Formula	Symmetry	Method	Result	observed
CaMg6In4	P-6m2	r2SCAN meta-GGA	theoretical band gap 0.0 eV	-
Ca6Mg2O	#225	r2SCAN meta-GGA	elastic modulus c11 35.3 GPa; elastic modulus c12 26.9 GPa; elastic modulus c44 27.7 GPa	-
NaZnCrCl6	#163	HSE06 hybrid DFT	theoretical lowest direct bandgap 4.11 eV	-
Na2LiPdF6	P21/c	r2SCAN meta-GGA	E_above_hull 18 meV atom⁻¹; cohesive energy 3.76 eV per atom; mass density 3.93 g/cm3	-
HfMnAl2	#123	r2SCAN meta-GGA	average Hf Bader charge 0.86 e; average Mn Bader charge -0.34 e; average Al Bader charge -0.26 e	-
La6FeSn2S14	#143	r2SCAN meta-GGA	shear modulus 23.0 GPa; Young's modulus of elasticity 61.0 GPa; ν 0.33; mass density 4.67 g/cm3; hydrostatic bulk modulus 58.1 GPa; universal anisotropy 0.75	La3Fe0.5SnS7 (alloy, hexagonal, P63): density = 4.752 g/cm³ (calculated from lattice parameters)
CsNpWO6	Imma	r2SCAN+U	principal EFG component Vzz at the Cs site 0.60 ×10²¹ V/m²; asymmetry parameter η of the Cs EFG tensor 0.78; abs(CQ) for Cs 0.050 MHz; highest-frequency Cs NQR line 0.010 MHz; principal EFG component Vzz at the W site 9.85 ×10²¹ V/m²; asymmetry parameter η of the W EFG tensor 0.08	-
LaIrPtGe2	#129	r2SCAN meta-GGA	real part of the relative permittivity at 633 nm 1.8; imaginary part of the dielectric function at 633 nm 15	-
GdCl2F	#15	r2SCAN meta-GGA	m* of holes at 2° from the c-axis 0.91 m_e; hole effective mass along b 17 m_e; hole effective mass mh* at 2° from the (100) normal 17 m_e	-
ZrSnSe2S2	Pmn21	r2SCAN+rVV10	elastic modulus c44 7.4 GPa; elastic modulus c55 8.4 GPa; elastic modulus c66 33.4 GPa	-
ZrNi2Pt	#119	r2SCAN meta-GGA	dip position in the reflection spectrum 720 nm; R at the reflectance dip 50 %	-
tetragonal spinel cobalt manganite	-	r2SCAN+U shifted to the HSE06 gap	real part of the refractive index at 589 nm with the electric field perpendicular to c 2.40; refractive index along the c axis at 589 nm 2.08	-
ScCo4Ge6	#121	r2SCAN meta-GGA	NN Co–Ge separation 2.26 Å; NN Sc–Co separation 2.85 Å	-
NbFeOsGa	#216	HSE06 hybrid DFT	theoretical band gap 0.0 eV	-
Fr2Pb3I8	#12	r2SCAN+rVV10	theoretical band gap 3.1 eV	-
Ba2NF	#166	r2SCAN meta-GGA	slope of Eg versus pressure -45.2 meV/GPa; theoretical band gap volume deformation potential 2.34 eV; theoretical change in the smallest direct energy gap per unit volumetric strain 2.34 eV; hydrostatic bulk modulus 51.8 GPa	-